Calculations on ZrCl$_{4}$/GaAs(100)(2×2) with As–S dimer termination (adsorbed without dissociation, 0.78/nm²) with ωB97M-V//r2SCAN+rVV10 (remark: not checked against measurements) yield an E$_{ads}$ (negative for stable adsorption) of -1.08 eV.

Calculations on EtOH adsorbed on bare IrO$_{2}$(110) (adsorbed without dissociation, 0.83/nm²) with r2SCAN+rVV10 (remark: this method missed its lab check; the thin slab distorts; at best metastable, as a reacted form is lower in r2SCAN+rVV10) yield an E$_{ads}$ (negative for stable adsorption) of -2.63 eV.

Calculations on atomic I adsorbed on Ru(0001) precovered with 2.9 tmm per nm² (1.02 nm² cell, tmm: trimethylenemethane) with r2SCAN+rVV10//rev-vdW-DF2 (remark: the same calculation in rev-vdW-DF2 missed its lab check on clean surfaces) yield an adsorption energy (negative values indicate binding) of -3.43 eV and a ΔΔE_ads vs. clean surface (positive = weaker binding) of 0.47 eV.

Calculations on CoCp(CO)2 adsorbed on Si-terminated CoSi2(111) precovered with 6.1 I per nm² (simulation cell of 1.49 nm² in the surface plane) with rev-vdW-DF2 (remark: this method missed its lab check on clean surfaces; the search may have missed a lower arrangement of the layer) yield an adsorption energy (negative values indicate binding) of -0.52 eV.

With ωB97M-V//r2SCAN+rVV10, we obtain for methanol on the bare GaSb(110) surface (adsorbed without dissociation, 0.63/nm²) (remark: the same calculation in r2SCAN+rVV10 missed its lab check) an E$_{ads}$ (negative for stable adsorption) of -0.94 eV.

Calculations on TMIn adsorbed on the clean Au(111) surface (adsorbed without dissociation, 0.86/nm²) with rev-vdW-DF2 (remark: the same calculation in r2SCAN+rVV10 missed its lab check; the real surface's reconstruction is left out; at best metastable, as a reacted form is lower in r2SCAN+rVV10) yield an E$_{ads}$ (negative for stable adsorption) of -0.79 eV.

With rev-vdW-DF2, we obtain for AlCl3 on the Al/Ni-terminated NiAl(110) surface at an initial Ni adatom coverage of 22.4 nm⁻² (slab area 0.94 × 10⁻¹⁴ cm² per cell) (remark: this method missed its lab check on clean surfaces; the surface itself rearranges; the program warned about an electronic state; the layer rearranges into a higher form than its reference, and a lower one may exist) an adsorption energy (negative values indicate binding) of -2.68 eV and a ΔΔE_ads vs. clean surface (positive = weaker binding) of -0.99 eV.

With rev-vdW-DF2, we obtain for CH$_{3}$CH$_{2}$OH on Rh(111) + 2.5 Me-amd/nm² precoverage (1.57 nm² cell, Me-amd: N,N'-dimethylacetamidinate) (remark: this method missed its lab check on clean surfaces) an adsorption energy (negative values indicate binding) of -0.82 eV.